Simulation summary

[r²SCAN] non-crystalline In-Ga oxide of metal composition In:Ga = 1:1, O atom (bonded to 3 Ga; 2.82 Å from the defect) at interstitial H (charge -1; as a hydroxyl; nearest metals Ga at 2.4 Å, Ga at 2.4 Å, Ga at 2.6 Å, In at 2.9 Å and In at 3.1 Å) (remark: such values missed their lab check; a learned potential made the glass; it may ionize in a larger cell; metals trap two of the electrons, and in HSE06 such forms are almost never as stable as charge +1; includes a lasting rearrangement of the glass): ¹⁷O quadrupolar coupling constant C_Q = 4.90 MHz, quadrupole asymmetry parameter η = 0.58